Calculated properties

## Sn-alloyed RP Sr5Ti4O13 (1 Ti → Sn per 2 f.u.), stress-free, space group C2, the ideal Ruddlesden-Popper cell's axes a ≤ b
DFT (LDA) results
remark: not checked against measurements; its symmetry isn't settled
lattice constant a: 3.860 Å
lattice constant b: 3.860 Å
lattice constant c: 35.750 Å
volume per formula unit: 266.32 Å³
mean bond angle at the anions that join octahedra: 173.0 degrees

## wurtzite GaN with 18.8% Ca on the cation sublattice compensated by V_N on 6.25% of N sites, fully relaxed, single Ga39Ca9N45 SQS
DFT-HSE06 results
remark: not checked against measurements
lattice constant a: 3.290 Å
lattice constant c: 5.290 Å

## zinc blende ZnO with Sn on 2.08% of the cation sites and compensating vacancies on 2.08% of the cation sites, stress-free, one quasi-random Zn46SnO48 cell
DFT-r2SCAN results
remark: not checked against measurements
lattice constant a: 4.563 Å

## silicon carbide (space group F-43m), constant negative pressure, P = −2 GPa
DFT-PBEsol results
lattice constant a: 4.373 Å
experimental value: SiC (β (fcc), F-43m) at ambient pressure: a = 4.359 Å

## rock-salt AlN co-doped with 16.7 at.% Ga and 16.7 at.% Y (cation basis), fully relaxed, single Al32Ga8Y8N48 SQS
r2SCAN+rVV10 results
remark: not checked against measurements
lattice constant a: 4.251 Å

## rock salt Zn0.67Mg0.33O with Se on 4.17% of the anion sites, fully relaxed, single Zn32Mg16O46Se2 SQS
DFT-PBEsol results
remark: not checked against measurements
lattice constant a: 4.306 Å

## polar orthorhombic HfO2 (space group 29) with cation-site Y at 12.5% and compensating O vacancies on 3.12% of the O sublattice, (001) epitaxial film, -2% biaxial strain, alloy modeled by one Hf28Y4O62 SQS
r2SCAN+rVV10 results
remark: not checked against measurements
lattice constant a: 5.139 Å
lattice constant b: 4.956 Å
lattice constant c: 5.178 Å

## BeO in the flat-layer P6_3/mmc-type hexagonal structure (planarity imposed), 16.7% of cation sites occupied by Mg, fully relaxed, single Be40Mg8O48 SQS
r2SCAN+rVV10 results
remark: not checked against measurements
lattice constant a: 2.806 Å
lattice constant c: 4.821 Å